DFT results

## HCl/SiO2(0001) (α-quartz, 4.9 molecules nm⁻² adsorbed on the clean siloxane-bridged surface), lateral cell area of 1.44 nm²
rev-vdW-DF2//r2SCAN+rVV10 results
remark: a rebuilt layer, which a real surface needn't reach
surface-modification-induced change in vacuum level relative to the electrostatic potential at the slab center: -0.66 eV